compound  symmetry  theory  remark  enthalpy of formation [eV/atom]
LiN₃Na₂O₆  Imm2, #44  PBE+D3(BJ)  -  -0.9
GeNi₂Si  P2₁/m, #11  WC  doubtful: it includes the strain energy of another functional's geometry  -0.4